Calculations on an O atom (bonded to 1 Ga and 2 Zn; 2.56 Å from the defect) at interstitial H (charge -1; as H on metal; nearest metals Ga at 1.6 Å, Zn at 1.8 Å, Zn at 2.5 Å, Ga at 2.6 Å and Zn at 2.7 Å) in amorphous InGaZnO4 quenched at 3 K/ps with HSE06 on r2SCAN geometries (remark: such values missed their lab check; a learned potential made the glass; usually not the lowest form at this charge; the sign means little, as η is near 1) yield a ¹⁷O quadrupole coupling C_Q (eQV_zz/h) of -3.45 MHz.

Calculations on an O atom (bonded to 3 In and 1 Ga; 2.56 Å from the defect) at interstitial H (charge -1; as a hydroxyl; nearest metals Ga at 2.4 Å, In at 2.6 Å, In at 2.6 Å, In at 2.6 Å and In at 2.9 Å) in amorphous In-Ga-Zn-O (In:Ga:Zn = 2:2:1) with LAK on r2SCAN geometries (remark: such values missed their lab check; a learned potential made the glass; it may ionize in a larger cell; metals trap two of the electrons, and in HSE06 such forms are almost never as stable as charge +1) yield a ¹⁷O quadrupole coupling C_Q (eQV_zz/h) of 3.06 MHz.

Calculations on an O atom (bonded to 2 In and 1 Zn; 2.77 Å from the defect) at an O vacancy holding one H (charge +1; as H on metal; the missing O was bonded to 2 In and 1 Ga; nearest metals In at 2.1 Å, In at 2.4 Å, Zn at 2.6 Å, Ga at 2.7 Å and Zn at 3.1 Å) in amorphous In-Ga-Zn oxide (In:Ga:Zn = 2:1:1) with LAK on r2SCAN geometries (remark: such values missed their lab check; a learned potential made the glass) yield a ¹⁷O quadrupole coupling C_Q (eQV_zz/h) of 4.59 MHz.

Calculations on an O atom (bonded to 2 In, 1 Ga and 1 Zn at 1.87 to 2.48 Å) in amorphous In-Ga-Zn-O (In:Ga:Zn = 1:2:1) (pristine structure from quench run 4) with LAK on r2SCAN geometries (remark: such values missed their lab check; a learned potential made the glass; the sign means little, as η is near 1) yield a ¹⁷O quadrupole coupling C_Q (eQV_zz/h) of 2.65 MHz.

Calculations on an O atom (bonded to 1 In, 1 Ga and 1 Zn; 3.12 Å from the defect) at an O vacancy holding one H (charge +1; as H on metal; the missing O was bonded to 2 In and 2 Zn; nearest metals Zn at 1.8 Å, Zn at 1.9 Å, In at 2.0 Å, In at 2.6 Å and In at 3.7 Å) in amorphous In-Ga-Zn oxide (In:Ga:Zn = 4:2:3) with r2SCAN (remark: such values missed their lab check; a learned potential made the glass) yield a ¹⁷O quadrupole coupling C_Q (eQV_zz/h) of 4.55 MHz and a η (EFG) of 0.07.

With HSE06 on r2SCAN geometries, we obtain for an O atom (bonded to 1 Ga and 3 Zn; 3.92 Å from the defect) at interstitial H (charge -1; as H on metal; nearest metals Zn at 1.6 Å, Ga at 2.6 Å, Zn at 2.6 Å, Zn at 3.0 Å and Ga at 3.1 Å) in amorphous Ga-Zn-O with Ga:Zn = 1:1 (remark: such values missed their lab check; a learned potential made the glass; usually not the lowest form at this charge) a ¹⁷O quadrupole coupling C_Q (eQV_zz/h) of 4.11 MHz.

Calculations on an O atom (bonded to 2 Ga and 1 Zn at 1.81 to 2.07 Å) in amorphous In-Ga-Zn-O (In:Ga:Zn = 1:3:2) (pristine structure from quench run 2) with HSE06 on r2SCAN geometries (remark: such values missed their lab check; a learned potential made the glass) yield a ¹⁷O quadrupole coupling C_Q (eQV_zz/h) of 4.84 MHz.

With r2SCAN, we obtain for an O atom (bonded to 2 In and 1 Zn; 3.16 Å from the defect) at an O vacancy holding one H (charge +1; as H on metal; the missing O was bonded to 3 In and 1 Zn; nearest metals Zn at 1.8 Å, In at 2.2 Å, In at 2.4 Å, In at 2.6 Å and In at 3.2 Å) in amorphous In-Ga-Zn oxide (In:Ga:Zn = 2:1:2) (remark: such values missed their lab check; a learned potential made the glass) a ¹⁷O quadrupole coupling C_Q (eQV_zz/h) of 4.76 MHz and a η (EFG) of 0.51.

Calculations on an O atom (bonded to 3 In and 1 Zn; 3.48 Å from the defect) at an O vacancy holding one H (charge +1; as H on metal; the missing O was bonded to 2 In and 1 Zn; nearest metals In at 2.1 Å, In at 2.1 Å, Zn at 2.2 Å, In at 3.2 Å and Zn at 3.2 Å) in amorphous In-Ga-Zn-O (In:Ga:Zn = 5:1:3) with HSE06 on r2SCAN geometries (remark: such values missed their lab check; a learned potential made the glass) yield a ¹⁷O quadrupole coupling C_Q (eQV_zz/h) of -1.09 MHz.

Calculations on an O atom (bonded to 2 In and 1 Ga at 1.91 to 2.10 Å) in amorphous In-Ga-Zn-O (In:Ga:Zn = 3:1:2) (pristine structure from quench run 4) with LAK on r2SCAN geometries (remark: such values missed their lab check; a learned potential made the glass) yield a ¹⁷O quadrupole coupling C_Q (eQV_zz/h) of 4.74 MHz.

Calculations on an O atom (bonded to 4 Zn at 1.92 to 2.09 Å) in amorphous In-Ga-Zn-O (In:Ga:Zn = 1:1:2) (pristine structure from quench run 2) with LAK on r2SCAN geometries (remark: such values missed their lab check; a learned potential made the glass) yield a ¹⁷O quadrupole coupling C_Q (eQV_zz/h) of 2.24 MHz.

Calculations on an O atom (bonded to 3 Ga at 1.86 to 1.91 Å) in amorphous In-Ga-O with In:Ga = 1:2 (pristine structure from quench run 2) with r2SCAN with semicore states (remark: such values missed their lab check; a learned potential made the glass) yield a ¹⁷O quadrupole coupling C_Q (eQV_zz/h) of 6.70 MHz.

With HSE06 on r2SCAN geometries, we obtain for an O atom (bonded to 3 In and 1 Ga at 2.03 to 2.29 Å) in amorphous In-Ga-O with In:Ga = 1:1 (pristine structure from quench run 1) (remark: such values missed their lab check; a learned potential made the glass) a ¹⁷O quadrupole coupling C_Q (eQV_zz/h) of -1.82 MHz.

With r2SCAN, we obtain for an O atom (bonded to 3 Ga at 1.83 to 2.07 Å) in amorphous Ga2O3 (a-Ga2O3) (pristine structure from quench run 1) (remark: such values missed their lab check; a learned potential made the glass) a ¹⁷O quadrupole coupling C_Q (eQV_zz/h) of 6.82 MHz and a η (EFG) of 0.12.

With HSE06 on r2SCAN geometries, we obtain for an O atom (bonded to 1 Ga and 3 Zn; 3.73 Å from the defect) at interstitial H (charge +1; as a hydroxyl; nearest metals Ga at 2.4 Å, Zn at 2.5 Å, Zn at 2.5 Å, Ga at 2.7 Å and Ga at 2.8 Å) in amorphous Ga-Zn oxide (Ga:Zn = 2:1) (remark: such values missed their lab check; a learned potential made the glass) a ¹⁷O quadrupole coupling C_Q (eQV_zz/h) of 2.66 MHz.

Calculations on an O atom (bonded to 1 Ga and 3 Zn; 3.02 Å from the defect) at an O vacancy holding one H (charge -1; as H on metal; the missing O was bonded to 1 In and 2 Zn; nearest metals Zn at 1.8 Å, In at 2.1 Å, Zn at 2.8 Å, Zn at 2.8 Å and Zn at 3.0 Å) in amorphous In-Ga-Zn-O (In:Ga:Zn = 1:3:6) with LAK on r2SCAN geometries (remark: such values missed their lab check; a learned potential made the glass; it may ionize in a larger cell; metals trap two of the electrons, and in HSE06 such forms are almost never as stable as charge +1) yield a ¹⁷O quadrupole coupling C_Q (eQV_zz/h) of 0.78 MHz.

Calculations on an O atom (bonded to 3 In and 1 Ga at 2.00 to 2.26 Å) in amorphous In-Ga-Zn-O (In:Ga:Zn = 2:3:1) (pristine structure from quench run 1) with LAK on r2SCAN geometries (remark: such values missed their lab check; a learned potential made the glass) yield a ¹⁷O quadrupole coupling C_Q (eQV_zz/h) of -3.71 MHz.

Calculations on an O atom (bonded to 2 Ga and 1 Zn; 2.53 Å from the defect) at an O vacancy (charge 0; the missing O was bonded to 2 Ga and 1 Zn; nearest metals Ga at 1.6 Å, Ga at 1.8 Å, Zn at 2.5 Å, Ga at 3.0 Å and Ga at 3.3 Å) in amorphous Ga-Zn-O with Ga:Zn = 5:1 with r2SCAN (remark: such values missed their lab check; a learned potential made the glass) yield a ¹⁷O quadrupole coupling C_Q (eQV_zz/h) of 5.77 MHz and a η (EFG) of 0.32.

Calculations on an O atom (bonded to 1 In, 1 Ga and 2 Zn; 3.44 Å from the defect) at an O vacancy (charge 0; the missing O was bonded to 2 In and 2 Zn; nearest metals In at 1.6 Å, Zn at 1.8 Å, Zn at 2.1 Å, In at 2.3 Å and Ga at 3.7 Å) in amorphous In-Ga-Zn oxide (In:Ga:Zn = 5:1:6) with r2SCAN (remark: such values missed their lab check; a learned potential made the glass) yield a ¹⁷O quadrupole coupling C_Q (eQV_zz/h) of -0.79 MHz and a η (EFG) of 0.81.

With LAK on r2SCAN geometries, we obtain for an O atom (bonded to 3 In and 1 Zn; 3.78 Å from the defect) at interstitial H (charge -1; as H on metal; nearest metals In at 1.8 Å, In at 2.0 Å, In at 2.9 Å, In at 2.9 Å and In at 3.0 Å) in amorphous In-Zn-O with In:Zn = 1:1 (remark: such values missed their lab check; a learned potential made the glass; usually not the lowest form at this charge) a ¹⁷O quadrupole coupling C_Q (eQV_zz/h) of 2.12 MHz.

Calculations on an O atom (bonded to 4 In; 2.69 Å from the defect) at interstitial H (charge -1; as H on metal; nearest metals In at 1.9 Å, In at 2.0 Å, In at 2.2 Å, In at 3.2 Å and Zn at 3.3 Å) in amorphous In-Zn-O with In:Zn = 5:1 with LAK on r2SCAN geometries (remark: such values missed their lab check; a learned potential made the glass; usually not the lowest form at this charge) yield a ¹⁷O quadrupole coupling C_Q (eQV_zz/h) of 2.34 MHz.

Calculations on an O atom (bonded to 1 In and 3 Zn; to 4 Zn without the defect; 3.01 Å from the defect) at interstitial H (charge -1; as H on metal; nearest metals Zn at 1.6 Å, Zn at 1.7 Å, Zn at 2.4 Å, Zn at 2.6 Å and Zn at 3.1 Å) in amorphous In-Zn-O with In:Zn = 1:5 with r2SCAN (remark: such values missed their lab check; a learned potential made the glass; usually not the lowest form at this charge) yield a ¹⁷O quadrupole coupling C_Q (eQV_zz/h) of -1.20 MHz and a η (EFG) of 0.61.

With HSE06 on r2SCAN geometries, we obtain for an O atom (bonded to 2 In and 1 Ga; 2.94 Å from the defect) at interstitial H (charge -1; as H on metal; nearest metals In at 1.9 Å, In at 2.0 Å, Zn at 2.8 Å, In at 2.9 Å and Ga at 3.2 Å) in amorphous In-Ga-Zn-O (In:Ga:Zn = 1:4:1) (remark: such values missed their lab check; a learned potential made the glass; usually not the lowest form at this charge) a ¹⁷O quadrupole coupling C_Q (eQV_zz/h) of 5.20 MHz.

Calculations on an O atom (bonded to 1 In, 1 Ga and 1 Zn; 3.77 Å from the defect) at an O vacancy holding one H (charge +1; as H on metal; the missing O was bonded to 2 In and 1 Zn; nearest metals In at 1.9 Å, Zn at 2.3 Å, In at 2.6 Å, Ga at 2.9 Å and Ga at 3.3 Å) in amorphous In-Ga-Zn-O (In:Ga:Zn = 3:2:1) with LAK on r2SCAN geometries (remark: such values missed their lab check; a learned potential made the glass; includes a lasting rearrangement of the glass) yield a ¹⁷O quadrupole coupling C_Q (eQV_zz/h) of -3.32 MHz.